low-density a-InGaZnO<sub>4</sub> (ρ = 5.24 g/cm³), Zn atom (bonded to 4 O; 2.45 Å from the defect) at interstitial H (charge -1; as a hydroxyl; nearest metals Ga at 2.4 Å, Zn at 2.5 Å, Zn at 2.5 Å, In at 2.6 Å and In at 3.1 Å)
functional: DFT-r2SCAN
remark: such values missed their lab check; a learned potential made the glass; metals trap two of the electrons, and in HSE06 such forms are almost never as stable as charge +1; includes a lasting rearrangement of the glass
C_Q (e²qQ/h) of ⁶⁷Zn: 27.7 MHz
quadrupole asymmetry parameter η: 0.28